formula, theory, remark, result
monoclinic ZnWO4 (010) covered by orthorhombic TiSi (210), r2SCAN+rVV10, this method failed a lab check: work of separation, work of interfacial separation 0.95 J/m2
hexagonal Sm (0001) covered by bcc Nb (110), r2SCAN+rVV10, -, work of interfacial separation 2.92 J/m2; minimum interfacial distance 2.90 Å; Φ(film) − Φ(substrate) 1.35 eV